Simulation summary

Compound  Symmetry  System  experiment  Method  Result
TaIr₃  R3̄m  -  TaIr3 (Pm-3m): density = 20.6 g/cm³ (approximate)  r2SCAN  lattice parameter a 5.532 Å; cell length c 20.12 Å; mass per unit volume 21.23 g/cm³; average nearest-neighbour interatomic distance 2.724 Å; minimum distance between any two atoms 2.715 Å
In₂SiO  Fdd2  -  -  r2SCAN  lattice parameter a 7.698 Å; b-axis length 7.699 Å; cell length c 11.49 Å; mass per unit volume 5.338 g/cm³; average nearest-neighbour interatomic distance 2.337 Å; average distance between Si and its 4 nearest neighbours 2.561 Å
Ba2Mg4InGa3  P-4m2  -  -  r2SCAN  lattice parameter a 4.793 Å; cell length c 11.73 Å
Ru4Co7Ni  P3m1  Cu substituting for Ru (site 3 of 4), 6.25% Cu  -  r2SCAN  lattice parameter a 2.586 Å; cell length c 24.50 Å; average bond length at the dopant site (12 nearest neighbors) 2.589 Å; ΔV/V (per-atom volumes) -0.399 %
CsCl-type NpAs  Pm-3m  -  -  PBEsol  lattice parameter a 3.439 Å; mass per unit volume 12.73 g/cm³; average nearest-neighbour interatomic distance 2.979 Å; average distance between As and its 8 nearest neighbours 2.979 Å
Ta₃Sn  Pm3̄n  substitutional magnesium on the tantalum site (Mg_Ta), substitution level 1/24  -  r2SCAN  lattice parameter a 5.298 Å; average bond length at the dopant site (14 nearest neighbors) 3.119 Å; ΔV/V (per-atom volumes) 0.305 %
CaYNi₂As₂  P3̄m1  -  -  r2SCAN  lattice parameter a 4.008 Å; cell length c 8.068 Å
ordered Si₀.₅Ge₀.₂₅Sn₀.₂₅  Pmm2  -  -  r2SCAN  lattice parameter a 4.051 Å; b-axis length 4.077 Å; cell length c 11.64 Å